Simulation summary

At the r2SCAN+D3(BJ)-ATM level, the (11-20) face of SrIn2P2 (R-3m, No. 166) (8.2 Å film) shows an E_vac − E_VBM of 3.65 eV.
At the GGA-PBEsol level, the (11-20) face of Mg2Pb3S3Se2 (R-3m, No. 166) (6.0 Å film) shows an E_vac − E_VBM of 4.52 eV.